Within DFT-PBEsol, K2Cu2Cd(CN)6 (space group C2/m, #12) is found to have a volume of 18.4 Å^3/atom. the barium tin sulfide Ba2SnS4 (space group Ama2, #40) was studied in DFT-PBE, where its E_form equals -1.45 eV atom⁻¹. HgC2H6 (space group P21/c, #14) was studied in r2SCAN+D4, where its volume equals 10.9 Å^3/atom. Within r2SCAN+U, KMnWF6 (space group P4mm) is found to have an E_form of -2.77 eV atom⁻¹.